Computed values

With PBEsol ΔSCF on r2SCAN+rVV10 geometries, we obtain for a Cl atom (in Cl3HHfLaO2; bonded to Hf and La) of the adsorbed product of the step La-O-H* + HfCl4 → La-O-HfCl3* + HCl (earlier: LaCp3 binds at O-H and loses Cp as CpH, then H2O replaces the grafted group's Cp with OH, releasing CpH (twice)) on silanol-terminated SiO2 (α-cristobalite, (101) face) with 4.9 single ≡Si–OH sites per nm² (adsorbed at a surface density of 0.61 × 10¹⁴ per cm²) (remark: not checked against measurements; the product may have lower forms) a chemical shift ΔE_b of the chlorine 2p3/2 binding energy relative to chlorine bonded to hafnium in HfCl4 vapour of -1.29 eV.
With r2SCAN+rVV10, we obtain for a single Mo adatom on Cu(1 ML, pseudomorphic)/Ru(0001) (remark: this method missed its lab check on metal adatoms; the added element's arrangement is assumed; one such structure, met by chance) an E_ads relative to the isolated atom, incorporated or surface-restructured configuration of -4.764 eV.
Calculations on an O atom (bonded to 1 In and 2 Ga; 3.32 Å from the defect) (the higher in coupling of 2 such) at an O vacancy (charge +2; the missing O was bonded to 2 In and 1 Ga; nearest metals In at 2.1 Å, In at 2.7 Å, Ga at 3.0 Å, Ga at 3.1 Å and Ga at 3.2 Å) in amorphous oxide of In and Ga in the atomic ratio 1:1 with LAK on r2SCAN geometries (remark: such values missed their lab check; a learned potential made the glass; includes a lasting rearrangement of the glass) yield a ¹⁷O C_Q of 5.16 MHz.
With r2SCAN-D4//ωB97X-D3(BJ), we obtain for Al(SH)(g) dissociating to Al(g) and SH(g) (remark: not checked against measurements) a bond strength (BDE, 0 K) of 3.81 eV.